With r2SCAN meta-GGA, we obtain for 2H-Se₂W a conduction-band effective mass of 0.51 m0.
With r2SCAN+rVV10, we obtain for OPb₄Se₃ (P2₁/m) a conduction-band effective mass of 0.30 m0.
With r2SCAN meta-GGA, we obtain for CuGeInSe₄ (I4̄) a conduction-band effective mass of 0.15 m0.
With DFT (PBEsol), we obtain for CaGeN₂ (Pna2₁) a conduction-band effective mass of 0.33 m0.
With DFT (PBE), we obtain for InAsO4 (Cmcm) a conduction-band effective mass of 0.30 m0.
With r2SCAN+rVV10, we obtain for Rb2LiInI6 (Fm-3m) a conduction-band effective mass of 0.28 m0.
Calculations on BeBr₄Zn (I222) with r2SCAN+rVV10 yield a conduction-band effective mass of 0.45 m0.
With r2SCAN meta-GGA, we obtain for SiSeS (Cmmm) a conduction-band effective mass of 1.92 m0.